Relaxed structures from a DFT study of Ru(dmpd)2 adsorbed on Ru(0001) precovered with 5.0 O per nm²

They can include metastable forms and reference structures, such as a clean host or a free molecule. Learned potentials proposed many of the starting structures, and made any amorphous part.

A slab (C14H22O8Ru101), relaxed in rev-vdW-DF2 with the first 50 atoms held:
145
Lattice="13.5531 0 0 -6.7765 11.7373 0 0 0 27.5" pbc="T T F"
Ru 0 1.565 6
Ru 2.711 1.565 6
Ru 5.421 1.565 6
Ru 8.132 1.565 6
Ru 10.842 1.565 6
Ru -1.355 3.912 6
Ru 1.355 3.912 6
Ru 4.066 3.912 6
Ru 6.777 3.912 6
Ru 9.487 3.912 6
Ru -2.711 6.26 6
Ru 0 6.26 6
Ru 2.711 6.26 6
Ru 5.421 6.26 6
Ru 8.132 6.26 6
Ru -4.066 8.607 6
Ru -1.355 8.607 6
Ru 1.355 8.607 6
Ru 4.066 8.607 6
Ru 6.776 8.607 6
Ru -5.421 10.955 6
Ru -2.711 10.955 6
Ru 0 10.955 6
Ru 2.711 10.955 6
Ru 5.421 10.955 6
Ru 1.355 0.782 8.138
Ru 4.066 0.782 8.138
Ru 6.777 0.782 8.138
Ru 9.487 0.782 8.138
Ru 12.198 0.782 8.138
Ru 0 3.13 8.138
Ru 2.711 3.13 8.138
Ru 5.421 3.13 8.138
Ru 8.132 3.13 8.138
Ru 10.843 3.13 8.138
Ru -1.355 5.477 8.138
Ru 1.355 5.477 8.138
Ru 4.066 5.477 8.138
Ru 6.777 5.477 8.138
Ru 9.487 5.477 8.138
Ru -2.711 7.825 8.138
Ru 0 7.825 8.138
Ru 2.711 7.825 8.138
Ru 5.421 7.825 8.138
Ru 8.132 7.825 8.138
Ru -4.066 10.172 8.138
Ru -1.355 10.172 8.138
Ru 1.355 10.172 8.138
Ru 4.066 10.172 8.138
Ru 6.777 10.172 8.138
Ru 2.712 1.559 10.245
Ru 8.133 1.563 10.235
Ru 8.128 6.247 10.24
Ru 0 1.551 10.266
Ru 5.428 1.562 10.288
Ru 10.855 1.557 10.286
Ru -1.348 3.917 10.285
Ru 1.351 3.92 10.3
Ru 4.071 3.918 10.278
Ru 6.792 3.916 10.283
Ru 9.482 3.934 10.291
Ru 5.427 6.244 10.295
Ru -2.723 6.264 10.268
Ru 0.005 6.254 10.301
Ru 2.715 6.271 10.252
Ru -4.054 8.591 10.306
Ru -1.358 8.61 10.253
Ru 1.371 8.6 10.302
Ru 4.056 8.615 10.266
Ru 6.784 8.613 10.296
Ru -0.016 10.947 10.275
Ru 2.732 10.946 10.28
Ru -5.425 10.977 10.299
Ru -2.698 10.957 10.286
Ru 5.41 10.963 10.251
Ru 6.789 0.754 12.333
Ru 9.481 0.782 12.334
Ru 10.831 3.12 12.313
Ru -4.117 10.134 12.335
Ru 1.384 10.187 12.32
Ru 4.127 0.733 12.39
Ru 1.39 0.771 12.433
Ru 12.168 0.789 12.429
Ru 2.74 3.136 12.356
Ru 8.171 3.114 12.43
Ru -0.014 3.227 12.403
Ru 5.435 3.187 12.382
Ru -1.289 5.418 12.407
Ru 1.286 5.428 12.397
Ru 4.112 5.415 12.382
Ru 6.719 5.478 12.383
Ru 9.489 5.47 12.415
Ru 0.055 7.846 12.378
Ru 5.436 7.811 12.37
Ru -2.7 7.854 12.442
Ru 8.106 7.921 12.399
Ru 6.87 10.139 12.409
Ru -1.343 10.272 12.402
Ru 2.664 7.843 12.456
Ru 4.041 10.19 12.462
O 2.82 1.576 13.628
O -0.021 1.675 13.612
O 2.692 6.142 13.6
O -2.631 6.193 13.637
O 8.043 6.329 13.601
O 4.111 8.56 13.646
O -1.264 8.709 13.613
O 5.504 10.918 13.635
C 8.125 1.691 14.089
H 8.982 0.979 14.317
H 7.17 1.112 14.373
H 5.578 2.026 14.495
H 10.576 2.612 14.556
C 5.264 3.099 14.647
C 8.422 3.012 14.72
H 4.206 3.144 14.926
C 9.861 3.193 15.181
H 10.152 4.252 15.162
H 5.271 6 15.263
C 7.508 3.915 15.411
C 6.103 4.033 15.361
H -2.532 11.151 15.709
H 3.33 0.908 16.034
H 8.021 4.69 15.987
C 5.451 5.216 16.021
H 1.885 10.897 16.01
Ru 6.647 2.051 16.24
H 10 2.82 16.211
C 3.969 0.138 16.49
H 4.476 4.952 16.452
H -0.389 10.829 16.533
H 9.749 0.423 16.663
H 6.093 5.644 16.803
C 2.122 11.504 16.897
C 6.409 0.032 17.096
C 5.172 0.743 17.16
H -3.415 11.349 17.246
C 7.713 0.555 17.398
H 4.227 2.644 17.47
C 5.133 2.076 17.71
H 2.461 10.814 17.688
C 7.893 1.843 17.989
H 8.916 2.231 17.966
H 5.509 2.285 18.713
H 7.341 2.16 18.873
